Simulation summary

According to r²SCAN on r²SCAN+rVV10 geometries, a surface Ru atom (bonded to 9 Ru, and to Ga of the adsorbate; 1.2 Å below the adsorbate-free surface's top heavy atom) beside reacted GaCl3 (split into ClGa (on Ru) and 2 × Cl (on Ru)) on O-precovered Ru(0001) (0.25 ML, hcp sites, 2×2) (surface concentration Γ = 0.99 nm⁻²) (remark: other products may be lower) has a ground-state Bader charge of Ru of -0.11 e and a q_Bader(Ru) with the core hole (hole charge included) of -0.41 e. According to r²SCAN on r²SCAN+rVV10 geometries, a surface Ru atom (bonded to 6 Al and 4 Ru, and to 2 Cl of the adsorbate; 0.1 Å above the adsorbate-free surface's top heavy atom) beside reacted PCl3 (split into P (on Al and Ru) and 3 × Cl (on Al and Ru)) on bare RuAl (110) substrate (surface concentration Γ = 1.00 nm⁻²) (remark: other products may be lower) has a ground-state Bader charge of Ru of -1.29 e and a q_Bader(Ru) with the core hole (hole charge included) of -1.18 e.